Calculated properties

Task: estimate the DFT (r2SCAN) result for CaScNi2Al4 (space group Amm2).
Answer: Ca 3d partial density of states at the Fermi level per eV per Ca atom 0.39, Sc 3d partial density of states at the Fermi level per eV per Sc atom 0.91, Ni 3d partial density of states at the Fermi level per eV per Ni atom 0.29 and Al 3p partial density of states at the Fermi level per eV per Al atom 0.38

Q: What does r²SCAN+rVV10 give for Zn3PCl3 (space group Pm)?
A: The average Bader charge of Zn is 0.91 e, the average Bader charge of P is -0.87 e and the average Bader charge of Cl is -0.63 e.

Task: estimate the DFT (r2SCAN) result for SrLaRh2In4 (space group Amm2).
Answer: product of resistivity and electron mean free path along the least favourable axis 22.7 ×10⁻¹⁶ Ω m²

Task: estimate the DFT (r2SCAN) result for Hf2Ge (space group P-62m).
Answer: E_form -0.7 eV per atom

Q: What does r²SCAN+rVV10 give for Fr2S3 (space group Cmc21)?
A: The energy offset between the first and second valence bands is 0.00 eV.

Task: estimate the DFT (r2SCAN) result for Mg4Pd5Bi (space group P4/mmm).
Answer: ε_2^inter(3 eV) 8.0 and ε_2^inter(5 eV) 5.8

Q: What does r²SCAN+rVV10 give for La4Zn3Sb8 (space group I-42m)?
A: The principal EFG component V_zz at the La site is 2.54 ×10²¹ V/m², the La quadrupolar asymmetry parameter η_Q is 0.86, the modulus of the lanthanum nuclear quadrupole coupling e²Qq/h is 12.6 MHz and the highest NQR transition frequency for La is 2.49 MHz.

Task: estimate the DFT (r2SCAN) result for Na3Y3(BO3)4 (space group P6_3mc).
Answer: Y 4d electron count per atom (filled states) 1.2, centroid of the occupied Y 4d PDOS (E_VBM = 0) -3.40 eV, B 2p electron count per atom (filled states) 1.0, centroid of the occupied B 2p PDOS (E_VBM = 0) -4.43 eV, O 2p electron count per atom (filled states) 5.0 and centroid of the occupied O 2p PDOS (E_VBM = 0) -2.78 eV